DFT results

NaMnGe (No. 129) was studied in r2SCAN, where its density equals 3.82 g/cm³, its energy above competing phases equals -16 meV/atom, its cohesive energy equals 2.91 eV/atom and its states at Fermi level equals 0.41 per eV per atom.

TbMg₇ (No. 166) (treated as non-magnetic) was studied in PBE, where its density equals 2.84 g/cm³ and its states at Fermi level equals 0.47 per eV per atom.